First-principles data

Q: What does r²SCAN+rVV10 give for tetragonal SrGaAlSe4 in P4/nbm, No. 125 (at a temperature of 600 K)?
A: The cubic force at classical thermal amplitudes (% of harmonic) is 24, the four-phonon percentage of the total scattering rate of heat-carrying phonons is 14 and the 100 × κC/(κP + κC) is 11.

Q: What does r²SCAN give for cubic TaNiGa in F-43m, No. 216 (at a temperature of 300 K)?
A: The lattice contribution to the thermal conductivity is 27 W/(m K), the isotopically pure lattice thermal conductivity is 28 W/(m K), the polycrystalline lattice thermal conductivity (100 nm grain size) is 11 W/(m K), the lattice thermal diffusivity αL is 11 mm²/s, the isochoric heat capacity per unit volume is 2.48 MJ/(m³ K) and the Cv-weighted anharmonic phonon linewidth as % of frequency is 0.47.

Q: What does r²SCAN + SOC give for n-type carriers in hafnon (HfSiO4)?
A: The thermopower S with 1e+18 carriers/cm³ at 600 K is -827 uV/K, the thermopower S with 1e+19 carriers/cm³ at 600 K is -629 uV/K, the thermopower S with 1e+20 carriers/cm³ at 600 K is -430 uV/K and the thermopower S with 1e+21 carriers/cm³ at 600 K is -231 uV/K.

Q: What does r²SCAN+U give for rhombohedral Sr6Ni5O15 in R32, No. 155 (at a temperature of 300 K)?
A: The lattice contribution to the thermal conductivity is 2.2 W/(m K), the isotopically pure lattice thermal conductivity is 2.2 W/(m K), the polycrystalline lattice thermal conductivity (100 nm grain size) is 1.9 W/(m K), the lattice thermal diffusivity αL is 0.85 mm²/s, the isochoric heat capacity per unit volume is 2.62 MJ/(m³ K) and the Cv-weighted anharmonic phonon linewidth as % of frequency is 3.6.